Simulation summary

[phonons alone in PBEsol, at 300 K, with spin-orbit coupling] Li2PdAu (P4/mmm): electron-phonon resistivity at 300 K (SOC included) = 4.30 μΩ·cm, electron λ_mfp (300 K, with SOC) = 26.7 nm
[a sum over the Fermi surface (r²SCAN on LDA's structure, without spin-orbit coupling)] SrMgSi (P4/nmm): spin polarization P of the electric current (P < 0 for minority spin) = 0.0 %